Simulation summary

Calculations on rocksalt EuSe [Fm-3m, No. 225] with optB88-vdW yield a Eu spin magnetic moment m_s of 6.78 μB. As measured, EuSe (Fm-3m) has an ordered moment of 6.96 μB (NaCl type, for Eu, extrapolated to 0 K).
With r2SCAN+rVV10, we obtain for KEuPSe4 [P21/m] a Eu spin magnetic moment m_s of 6.83 μB.